First-principles data

[r²SCAN+rVV10] SiMe3(OMe) adsorbed on amorphous SiO2 with 4.1 OH per nm², coverage 0.69 × 10¹⁴ cm⁻², molecular state (remark: one small patch, and a learned potential made the glass; the surface is metastable, as it has a lower form): shortest hydrogen bond (O-H···O, from the surface's H to the acceptor) = 1.72 Å, largest change in Si-O bond length on adsorption = 0.040 Å, largest change in C-O bond length on adsorption = 0.019 Å